TiReS3Te [P3m1]; PBE+D3(BJ); density of states within about 0.2 eV of the Fermi level: 0.812 states/eV per atom